Computed values

Task: estimate the r²SCAN result for crystalline W3MoN4 on amorphous HfSiO4 with 4.5 O/nm² between them (remark: a learned potential made the glass).
Answer: electrode work function (WF) after interface cleavage 5.564 eV